1. individual In atom on the (111) surface of Ag: RPBE (remark: the same calculation in r2SCAN+rVV10 missed its lab check on barriers) E_a for hopping along the fast-diffusion direction 0.020 eV
2. a single Sb adatom on Al(111): RPBE (remark: the same calculation in r2SCAN+rVV10 missed its lab check on barriers) E_a for hopping along the fast-diffusion direction 0.219 eV